| Formula | Symmetry | Case | Functional | Remark | Result | experiment |
|---|---|---|---|---|---|---|
| ZrTi3NbN5 | I4mm | -3% biaxial strain in the (001) plane | PW91 | - | density of states within about 0.2 eV of the Fermi level 0.335 states/eV per atom | - |
| PtHg3Se3Te | P4/mmm | on the lattice of PtPb3Se3Te | DFT (r2SCAN) | doubtful | density of states within about 0.2 eV of the Fermi level 0.596 states/eV per atom | - |
| HfTi2TaSi4 | Pmmm | at 4 GPa | DFT (r2SCAN) | - | density of states within about 0.2 eV of the Fermi level 0.525 states/eV per atom | - |
| A15 Ta3Sn | - | +2.4% biaxial strain in the (001) plane, other dimensions held | DFT-PBEsol | - | density of states within about 0.2 eV of the Fermi level 1.115 states/eV per atom; energy relative to the unstrained cell 26.11 meV/atom; mean in-plane stress, positive in tension 9.499 GPa | - |
| FeB-type YNi | - | +1.12% shear strain between [010] and [001] | DFT-PBE | - | density of states within about 0.2 eV of the Fermi level 0.751 states/eV per atom; energy relative to the unstrained cell 0.234 meV/atom; shear stress 0.421 GPa | - |
| tetragonal Si5C3Ge2 | No. 119 | - | DFT-PBE | - | density of states within about 0.2 eV of the Fermi level 0.198 states/eV per atom | - |
| NaGa4 | I4/mmm | - | DFT-PBEsol | - | density of states within about 0.2 eV of the Fermi level 0.213 states/eV per atom | - |
| cubic Cs2TeBrF6 | No. 225 | on the lattice of Cs2SeBrF6 | DFT (r2SCAN) | - | density of states within about 0.2 eV of the Fermi level 0.364 states/eV per atom | - |
| tetragonal SrCaCu2S4 | No. 123 | - | LAK | doubtful | density of states within about 0.2 eV of the Fermi level 0.249 states/eV per atom | - |
| tetragonal LiMgH2 | No. 123 | on the lattice of LiZnH2 | vdW-DF | - | density of states within about 0.2 eV of the Fermi level 0.207 states/eV per atom; mean Fermi velocity 6.492 10⁵ m/s | - |
| ErTlSe2 | R-3m | - | DFT-PBEsol | - | density of states within about 0.2 eV of the Fermi level 0.948 states/eV per atom; mean Fermi velocity 0.907 10⁵ m/s; spin polarisation near the Fermi level -75.19 %; largest spin moment on one atom 2.660 μB | - |
| RuCo3Si4 | R3 | - | DFT-PBE | - | density of states within about 0.2 eV of the Fermi level 0.561 states/eV per atom; spin polarisation near the Fermi level -49.07 %; largest spin moment on one atom 0.292 μB | - |
| cubic HfN | No. 225 | on the lattice of TiN | LDA (VWN) | - | density of states within about 0.2 eV of the Fermi level 0.245 states/eV per atom; mean Fermi velocity 12.87 10⁵ m/s | - |
| OsBC | P-6m2 | - | DFT-PBEsol | - | density of states within about 0.2 eV of the Fermi level 0.642 states/eV per atom; mean Fermi velocity 5.460 10⁵ m/s | - |
| hexagonal AgInSn2 | No. 187 | - | DFT-PBEsol | doubtful | density of states within about 0.2 eV of the Fermi level 0.433 states/eV per atom | - |
| bcc Ag | - | - | DFT-PBE | - | density of states within about 0.2 eV of the Fermi level 0.289 states/eV per atom; mean Fermi velocity 13.62 10⁵ m/s; elastic constant C11 83.15 GPa; elastic constant C12 91.93 GPa; elastic constant C44 52.37 GPa | - |
| trigonal VMoBr6 | No. 162 | - | r²SCAN+rVV10 | - | density of states within about 0.2 eV of the Fermi level 0.184 states/eV per atom; spin polarisation near the Fermi level 87.58 %; largest spin moment on one atom 2.330 μB | - |
| tetragonal ZnSiSb2 | No. 123 | - | DFT-PBE | doubtful | density of states within about 0.2 eV of the Fermi level 0.484 states/eV per atom | - |
| orthorhombic ordered Zr0.5Ti0.5Si2 | No. 22 | +2.4% biaxial strain in the (001) plane, other dimensions held | DFT-PBEsol | - | density of states within about 0.2 eV of the Fermi level 0.378 states/eV per atom | - |
| trigonal HgTiNSb | No. 156 | at 4 GPa | DFT (r2SCAN) | doubtful | density of states within about 0.2 eV of the Fermi level 0.090 states/eV per atom | - |
| hexagonal NbP | No. 187 | -1.5% biaxial strain in the (10-10) plane | SCAN | - | density of states within about 0.2 eV of the Fermi level 0.264 states/eV per atom; mean Fermi velocity 3.425 10⁵ m/s; energy relative to the unstrained cell 8.616 meV/atom; mean in-plane stress, positive in tension -5.551 GPa | - |
| rhombohedral NbV2MoS6 | No. 146 | +0.5% biaxial strain in the (0001) plane | BLYP | doubtful: it relaxed to a cell whose proportions differ from the given one's by over 8% | density of states within about 0.2 eV of the Fermi level 0.663 states/eV per atom; spin polarisation near the Fermi level 37.87 %; largest spin moment on one atom 1.908 μB; energy relative to the unstrained cell -0.052 meV/atom; mean in-plane stress, positive in tension 0.296 GPa | - |
| tetragonal ordered K0.5Na1.5Ga3 | No. 107 | - | TPSS | - | density of states within about 0.2 eV of the Fermi level 0.060 states/eV per atom | - |
| NiAs-type CrSb | - | - | DFT (r2SCAN) | - | density of states within about 0.2 eV of the Fermi level 0.420 states/eV per atom; mean Fermi velocity 5.025 10⁵ m/s; spin polarisation near the Fermi level 70.24 %; largest spin moment on one atom 3.272 μB | ordered moment 2.7 μB (hexagonal, for Cr, neutron diffraction) |